{"compound": "NH2-terminated α-cristobalite SiO2(101) (4.9 groups per nm²)", "system": "reaction N-H* + SiH2(NEt2)2 → N-SiH2(NEt2)* + HNEt2 (first ligand exchange), simulation box cross-sectional area: 1.63 nm2", "method": "r2SCAN+rVV10", "remark": "the surface is metastable, as it has a lower form", "calculated gap of the thin slab with its surface states (before the step) [eV]": 5.43, "calculated gap of the thin slab with its surface states (after the step, with any gaseous product gone) [eV]": 4.41}